ordered InSb0.2As0.8 (space group Cm, #8) was studied in LAK (remark: doubtful: it includes the strain energy of another functional's geometry), where its E_f equals -0.42 eV atom⁻¹. Within DFT (LDA), YSc2In2N5 (space group I4/mmm, #139) (remark: doubtful: it includes the strain energy of another functional's geometry) is found to have an energy relative to the I4mm ordering of -9.971 meV/atom. Within DFT-PBEsol, TaNbO5 (space group P1, #1) is found to have an E_f of -2.75 eV atom⁻¹. Within WC, Rh2Cu (space group I4/mcm, #140) (+1.5% biaxial strain in the (100) plane) is found to have a calculated band gap of 0.00 eV. Within DFT-r2SCAN, BaSr2Sn3O9 (space group P4/mmm, #123) is found to have a calculated lowest direct bandgap of 2.723 eV. Within rVV10, ordered Sn0.125Ge0.875Te (space group Cm, #8) is found to have a softest optical mode frequency at q = 0 (negative if unstable) of 25.67 cm⁻¹. Within DFT-PBE, a 2D slab of ScSbSe2Te (remark: doubtful) is found to have an E_vac − E_CBM of 4.76 eV. SnCl4 (space group P2/c) was studied in PBE+D3(BJ), where its cell volume per atom equals 27.2 Å³/atom. Within RPBE, ordered CrP0.5As0.5 (space group P-6m2, #187) is found to have a magnetic moment of 1.18 μB per atom. Within DFT-PBE, WMoAl10 (space group P312) (+2.25% shear strain between [11-20] and [1-100]) is found to have an electronic DOS in a window of about ±0.4 eV centered on the Fermi energy of 0.195 states/eV per atom and a shear stress τ of 1.900 GPa. InN was studied in DFT-HSE06, where its calculated band gap equals 0.69 eV. In experiments on InN (P63mc), the band gap is 0.7 eV (approximate). MgMn6Ga3As3 (space group P-6m2, #187) (+1.6% biaxial strain in the (0001) plane) was studied in DFT-PBE, where its magnetic moment equals 0.99 μB per atom.